Task: estimate the DFT (r2SCAN) result for monoclinic (P21/c) HfO2 with Ca on 6.25% of the cation sites and W on 6.25% of the cation sites (stress-free, one quasi-random Hf28Ca2W2O64 cell) (remark: not checked against measurements).
Answer: ΔE vs. Pca2_1 -48.4 meV per formula unit

Q: What does r²SCAN+rVV10 give for vacancy-compensated K-doped Hf$_{0.5}$Zr$_{0.5}$O$_{2}$ in the antipolar Pbca structure, 6.25% K on cation sites, 4.69% V_O on O sites (stress-free, Hf$_{15}$Zr$_{15}$K$_{2}$O$_{61}$ SQS supercell, one configuration) (remark: not checked against measurements; a more distorted form of the stress-free polar phase is lower)?
A: The ΔE vs. Pca2_1 is -27.6 meV per formula unit.

Task: estimate the DFT (r2SCAN) result for Sr-doped t-HfO$_{2}$ (P42/nmc) with 3.12% cation substitution, 1.56% charge-compensating and 1.56% uncompensated O vacancies per O site (stress-free, Hf$_{31}$SrO$_{62}$ SQS supercell, one configuration) (remark: the same calculation in r2SCAN+rVV10 missed its lab check; the tetragonal cell is distorted, and is tetragonal only on average).
Answer: ΔE vs. Pca2_1 45.9 meV per formula unit

Q: What does HSE06 on r²SCAN+rVV10 geometries give for monoclinic HfO$_{2}$ (P21/c) alloyed with Si and Ti at 3.12% and 3.12% of the metal sites, respectively (stress-free, Hf$_{30}$SiTiO$_{64}$ SQS supercell, one configuration) (remark: not checked against measurements)?
A: The ΔE vs. Pca2_1 is -69.0 meV per formula unit.

Q: What does DFT (r2SCAN) give for tetragonal (P42/nmc) ZrO2 with Ta on 6.25% of the cation sites and N on 3.12% of the anion sites (stress-free, one quasi-random Zr30Ta2O62N2 cell) (remark: the same calculation in r2SCAN+rVV10 missed its lab check)?
A: The ΔE vs. Pca2_1 is 29.5 meV per formula unit.

Task: estimate the HSE06 on r²SCAN+rVV10 geometries result for tetragonal (P42/nmc) HfO$_{2}$ co-doped with 9.38 at.% Ga and 9.38 at.% V (cation basis) (stress-free, Hf$_{26}$Ga$_{3}$V$_{3}$O$_{64}$ SQS supercell, one configuration) (remark: the same calculation in r2SCAN+rVV10 missed its lab check; the tetragonal cell is distorted, and is tetragonal only on average).
Answer: ΔE vs. Pca2_1 -40.6 meV per formula unit

Task: estimate the DFT-LDA result for thulium-doped Hf$_{0.5}$Zr$_{0.5}$O$_{2}$, monoclinic P21/c polymorph, 6.25% cation-site substitution, 1.56% of O sites vacant as compensation (stress-free, Hf$_{15}$Zr$_{15}$Tm$_{2}$O$_{63}$ SQS supercell, one configuration) (remark: not checked against measurements).
Answer: ΔE vs. Pca2_1 -34.3 meV per formula unit

Q: What does DFT (PBEsol) give for the tetragonal P42/nmc phase of Hf$_{0.5}$Zr$_{0.5}$O$_{2}$ with La (6.25% of cation sites) and Ce (3.12% of cation sites), charge-balanced by vacancies on 1.56% of the O sublattice (stress-free, Zr$_{15}$Hf$_{14}$La$_{2}$CeO$_{63}$ SQS supercell, one configuration) (remark: the same calculation in r2SCAN+rVV10 missed its lab check)?
A: The ΔE vs. Pca2_1 is 10.3 meV per formula unit.